formula & symmetry & case & theory & remark & result \\
\hline
hexagonal ScInSe$_2$ & P6$_3$/mmc, No. 194 & - & HSE03 & - & lowest zone-center optical phonon frequency (negative if imaginary) 35.97 cm^-1 \\
tetragonal Cu$_2$IrGa & P4/mmm, No. 123 & - & HSE03 & - & lowest zone-center optical phonon frequency (negative if imaginary) 138.5 cm^-1 \\
YInSc2Al2N6 & Cm & - & DFT (r2SCAN) & - & mean atomic volume 11 Å3/atom \\
trigonal Sr$_2$SeI$_2$ & P-3m1, No. 164 & in the unit cell of Sr$_2$TeI$_2$ & HSE06+D3 & without LO-TO splitting & highest optical phonon frequency at Γ 151 cm^-1 \\